2H-MoTe2 (P63/mmc) with a substitutional As_Te density of 5.4×10²⁰ cm⁻³ (2.08% of the Te sublattice), layered bulk, neutral dopants in a periodic supercell, undoped r2SCAN+rVV10 lattice parameters, without SOC / LAK on r²SCAN+rVV10 geometries (remark: not checked against measurements) / share of the conduction band edge on As 0.2 % / spin splitting of the conduction band edge (minority minus majority) 0.009 eV